compound & space group & theory & modulus of rigidity [GPa] & E [GPa] \\
\hline
trigonal HgCd₄Se₅ & P3m1, trigonal & r2SCAN+rVV10 & 14 & 38 \\
orthorhombic TaNiGe & Pnma, orthorhombic & DFT (PBEsol) & 84 & 223 \\
triclinic Ba₄Ge₂Te₅Se₃ & P1, triclinic & r2SCAN+rVV10 & 14 & 35 \\
rhombohedral HgCd₄S₅ & R3m, rhombohedral & r2SCAN+rVV10 & 15 & 43 \\
orthorhombic Zr₄C₃O & Cmmm, orthorhombic & DFT (r2SCAN) & 163 & 395 \\
trigonal HfTaGaC & P3̄m1, trigonal & DFT (r2SCAN) & 120 & 293 \\
monoclinic SrTi₅O₁₁ & P2₁/c, monoclinic & DFT (r2SCAN) & 70 & 177 \\
ZrNi15Sb4 & P4/mmm & DFT (r2SCAN) & 73 & 192 \\
orthorhombic BiCuTe₂ & Pnma, orthorhombic & DFT (r2SCAN) & 18 & 46 \\
phenacite-type zinc germanate & - & DFT (r2SCAN) & 30 & 83 \\
orthorhombic Fe₁₄CoGe & Cmmm, orthorhombic & DFT (r2SCAN) & 75 & 196 \\
tetragonal Fe₂Zn₃ & I4/mmm, tetragonal & DFT (r2SCAN) & 46 & 122 \\